Simulation summary

When a C atom (in C2H5; bonded to 2 H and C, and to Si of the surface) of reacted AlEt3 (split into C4H10Al (on O) and C2H5 (on Si)) on amorphous SiO2 with a surface Si-CH3 density of 4.1 nm⁻² (coverage 0.69 × 10¹⁴ cm⁻²) is calculated with HSE06 ΔSCF on r2SCAN+rVV10 geometries (remark: not checked against measurements; one small patch, and a learned potential made the glass; other products may be lower), the core-level C 1s binding-energy shift (relative to C bonded to 2 H, C and Al in gaseous AlEt3) is 0.07 eV.
When a C atom (bonded to 3 H and Si; one of 6 alike) of intact adsorbed SiMe3(NHSiMe3) on hydroxylated monoclinic HfO2(-111) surface (2.3 terminal OH/nm², 2.3 bridging OH/nm²) (coverage 0.76 × 10¹⁴ cm⁻²) is calculated with PBEsol ΔSCF on r2SCAN+rVV10 geometries (remark: not checked against measurements), the core-level C 1s binding-energy shift (relative to C bonded to 3 H and Si in gaseous SiMe3(NHSiMe3)) is -0.25 eV.
We ran PBEsol ΔSCF on r2SCAN+rVV10 geometries on a C atom (in C5H6F3O2; bonded to 3 F and C) of reacted trifluoroacetylacetone (enol) (turned into C5H6F3O2 (with H from the slab, on Si)) on silicon (100) surface in the 2×1 reconstruction with one hydrogen atom bonded to each dimer atom (coverage 0.85 × 10¹⁴ cm⁻²) (remark: not checked against measurements; other products may be lower) and found that its core-level C 1s binding-energy shift (relative to C bonded to 3 F and C in gaseous Htfac) is -1.60 eV.
When a C atom (in C12H30HfN3; bonded to 2 H, N and C; one of 6 alike) of the adsorbed product of the step O-H* + Hf(NEt2)4 → O-Hf(NEt2)3* + HNEt2 on hydroxylated α-Al2O3(0001), with 15.3 bridging OH per nm² (coverage 0.73 per nm²) is calculated with PBEsol ΔSCF on r2SCAN+rVV10 geometries (remark: not checked against measurements; the product may have lower forms), the core-level C 1s binding-energy shift (relative to C bonded to 2 H, N and C in gaseous Hf(NEt2)4) is -1.42 eV.
We ran r2SCAN ΔSCF on r2SCAN+rVV10 geometries on a C atom (bonded to 2 H, N and C; C-N 1.47 Å, C-C 1.52 Å; one of 3 alike) of intact adsorbed Hf(NEtMe)4 on adsorbate-free Ru (0001) facet (coverage 0.63 × 10¹⁴ cm⁻²) (remark: not checked against measurements) and found that its core-level C 1s binding-energy shift (relative to C bonded to 2 H, N and C in gaseous Hf(NEtMe)4, after adding the adsorbate-free surface's work function) is -0.37 eV, its initial-state part of the C 1s shift (relative to C bonded to 2 H, N and C in gaseous Hf(NEtMe)4, after adding the adsorbate-free surface's work function) is 2.20 eV and its final-state (screening) part of the C 1s shift (relative to C bonded to 2 H, N and C in gaseous Hf(NEtMe)4, after adding the adsorbate-free surface's work function) is -2.57 eV.